First-principles data

[r2SCAN meta-GGA] La2Au4ZnSi3 (space group P-4m2): real relative permittivity (n² − k²) at 633 nm = 4.4, imaginary dielectric function ε_2(633 nm) = 17
[r2SCAN meta-GGA] monoclinic NiTi₂S₄ (space group Cm): ρλ figure of merit along the worst transport axis = 427 ×10⁻¹⁶ Ω m²
[r²SCAN+U+rVV10] Tl3Cd2MnCl9 (space group P-3m1): magnitude of the Mn spin magnetic moment with spin-orbit coupling = 4.44 Bohr magnetons
[r2SCAN meta-GGA] orthorhombic ThBrF₃ (space group Pnma): volume per atom = 17.4 Å³/atom
[r²SCAN+rVV10] triclinic Y₆AuBr₁₀ (space group P-1): average net Bader charge per Y atom = 1.82 e, average net Bader charge per Au atom = -3.05 e, average net Bader charge per Br atom = -0.79 e
[r2SCAN meta-GGA] monoclinic SrNiZn (space group C2/m): DOS at E_F = 0.61 per eV per atom
[r2SCAN meta-GGA] monoclinic Cs₂RbOsO₄ (space group C2): volume magnetization μ_0M = 0.065 T
[r2SCAN meta-GGA] orthorhombic Na₃PdH₄ (space group Pmn2₁): real relative permittivity (n² − k²) at 633 nm = -0.87, imaginary dielectric function ε_2(633 nm) = 4.5
[r2SCAN meta-GGA] Eu2ScSbO6 (space group Fm-3m): average net Bader charge per Eu atom = 1.61 e, average net Bader charge per Sc atom = 2.10 e, average net Bader charge per Sb atom = 3.10 e, average net Bader charge per O atom = -1.40 e
[r2SCAN meta-GGA] Hf2ZrSnN (space group Cmcm): partial DOS of Hf 5d states at E_F per eV and Hf atom = 0.58, partial DOS of Zr 4d states at E_F per eV and Zr atom = 0.71, partial DOS of Sn 5s states at E_F per eV and Sn atom = 0.016, partial DOS of Sn 5p states at E_F per eV and Sn atom = 0.18, partial DOS of N 2p states at E_F per eV and N atom = 0.056
[r²SCAN+rVV10] tetragonal Cs₃Ag₂I₂Br₃ (space group I4/mmm): distance between the nearest silver and bromine atoms = 2.63 Å, distance between the nearest silver and iodine atoms = 2.93 Å, distance between the nearest cesium and bromine atoms = 3.41 Å
[r2SCAN meta-GGA] orthorhombic V₂CuZn (space group Pmma): elastic stiffness constant C44 = 49.1 GPa, elastic stiffness constant C55 = 97.8 GPa, elastic stiffness constant C66 = 72.4 GPa
[r2SCAN meta-GGA] trigonal Sc₂PdAl₆ (space group P-3m1): abs(C_Q) for Pd = 21.2 MHz, position of the highest-frequency peak in the palladium NQR spectrum = 6.36 MHz, electric field gradient V_zz at Al = -0.61 ×10²¹ V/m², η of the EFG at Al = 0.89, abs(C_Q) for Al = 2.17 MHz, position of the highest-frequency peak in the aluminum NQR spectrum = 0.583 MHz
[r²SCAN+rVV10] triclinic SbBO₃ (space group P-1): hole mass along an axis tilted 11° from [11−1] = 0.51 m_e, hole effective mass at 10° from the normal to the bc plane = 1.2 m_e, hole mass along an axis tilted 15° from [101] = 2.2 m_e
[r2SCAN meta-GGA] cubic YAg₃ (space group Pm-3n): volume per atom = 20.0 Å³/atom
[r2SCAN meta-GGA] hexagonal Mg₆CoSn₂ (space group P-62m): electric field gradient V_zz at Co = 6.85 ×10²¹ V/m², η of the EFG at Co = 0.00, abs(C_Q) for Co = 69.5 MHz, position of the highest-frequency peak in the cobalt NQR spectrum = 14.9 MHz, electric field gradient V_zz at Sn = 21.6 ×10²¹ V/m², η of the EFG at Sn = 0.00
[r2SCAN meta-GGA] MgTiRhPt (space group F-43m): computed bandgap = 0.00 eV
[r²SCAN+rVV10] FrMg4Sb3 (space group P4/mmm): distance between the nearest magnesium and antimony atoms = 2.81 Å, distance between the nearest francium and antimony atoms = 4.12 Å
[r²SCAN shifted to the HSE06 gap] monoclinic BaCeTcN₄ (space group P2₁/m): computed excess of the optical onset over the energy gap = 0.11 eV, lowest photon energy with direct absorption coefficient α_dir ≥ 10 μm⁻¹ = 2.09 eV, α_dir(589 nm) = 10 per μm, theoretical maximum power conversion efficiency of a 0.5 μm thick solar cell from direct absorption = 22.2 %
[r2SCAN meta-GGA] VCuGa2 (space group P4/mmm) (remark: metallic, and in good metals electrons carry most of the heat): κ_e (Wiedemann–Franz, 300 K) = 83 W/(m·K), K/G = 1.58, longitudinal acoustic velocity = 5.57 km s⁻¹, shear sound velocity = 3.27 km s⁻¹, average sound speed v_avg = 3.62 km s⁻¹, Debye temperature θ_D = 453 K, minimum lattice contribution to the thermal conductivity = 1.2 W/(m·K)
[r2SCAN meta-GGA] monoclinic Au₈ZnGe₂ (space group C2/m): imaginary part of the dielectric constant due to interband transitions at 3 eV = 8.5, imaginary part of the dielectric constant due to interband transitions at 5 eV = 5.0
[r2SCAN meta-GGA] triclinic Hf₂Mn₁₇ (space group P1): D(E_F) with spin-orbit interaction = 0.59 per eV per atom, cohesion energy calculated with SO coupling = 3.48 eV atom⁻¹
[r2SCAN meta-GGA] rhombohedral Ba₄Ir₃TaO₁₂ (space group R-3m): bulk modulus B = 147 GPa
[r2SCAN meta-GGA] orthorhombic Cm₂Ni₂Cu (space group Immm): computed E_g^SOC = 0.00 eV